At the DFT-r2SCAN level, Ga2AlAsSb2 in P3m1 shows a N(E) within ~0.2 eV of EF of 0.020 states/eV per atom. According to DFT-PBEsol, AuCuInGaTeSe3 in P1 has a D_calc of 6.625 g/cm³, a mean nearest-neighbour (NN) spacing of 2.466 Å, an a of 5.902 Å, a b-axis lattice constant of 5.912 Å, a c-axis lattice parameter of 7.129 Å and a mean nearest-neighbour (NN) distance of tellurium for a coordination number of 4 of 2.653 Å. At the TM level, AlRuBi₂O₆ in R3̄ shows a formation energy per atom of -1.6 eV/atom. According to PBEsol+DMFT, CrHfSi₂C₄ in P3m1 has a calculated E_gap of 0.0 eV.